Calculated properties

Task: estimate the r2SCAN+rVV10 result for monoclinic Cl4La2Ni [P21/m].
Answer: net spin moment 0.00 μB/atom

Task: estimate the r2SCAN+rVV10 result for monoclinic AsSe2 [P21/c].
Answer: net spin moment 0.00 μB/atom

Task: estimate the HSEsol result for triclinic ordered BeGe0.5Si3.5O9 [P1].
Answer: net spin moment 0.00 μB/atom

Task: estimate the HSE06 result for tetragonal ordered Mg0.2Zn0.8O [I-4].
Answer: net spin moment 0.00 μB/atom

Q: What does r²SCAN give for In2TeS2 [R-3m]?
A: The net spin moment is 0.00 μB/atom.

Q: What does r²SCAN give for cubic Al3Co9Ti4 [Pm-3m]?
A: The net spin moment is 0.61 μB/atom.

Q: What does r²SCAN give for orthorhombic OPb [Aem2]?
A: The net spin moment is 0.00 μB/atom.

Task: estimate the r²SCAN result for orthorhombic AlCu3K2Te4 [C222].
Answer: net spin moment 0.00 μB/atom

Task: estimate the r²SCAN result for cubic B3C20Na3 [Pm-3n].
Answer: net spin moment 0.00 μB/atom

Q: What does r²SCAN give for tetragonal Ga2HgS4 [I-42m]?
A: The net spin moment is 0.00 μB/atom.

Task: estimate the HSE06 result for rhombohedral BeCa7La16O48Sn8 [R3].
Answer: net spin moment 0.00 μB/atom

Q: What does r²SCAN give for tetragonal AuKO5Y2 [P4/mbm]?
A: The net spin moment is 0.00 μB/atom.